1. monoclinic P21/c ZrO₂ doped with 6.25% Ti on the cation sites, Zr₃₀Ti₂O₆₄ SQS supercell, one configuration, matched to the polar phase's (001) plane at +3% biaxial strain, own lowest-energy orientation: r²SCAN+rVV10 β angle 99.4 degrees, volume per cation 35.36 Å^3, average biaxial film stress σf (compressive negative) 3.9 GPa